First-principles data

CaCu5-type SrPt5
functional: GGA-PBEsol
intrinsic resistivity at 300 K: 16.1 μΩ cm

Ag1 Ca3 Ga2 (P4/mmm)
functional: GGA-PBEsol
intrinsic resistivity at 300 K: 29.7 μΩ cm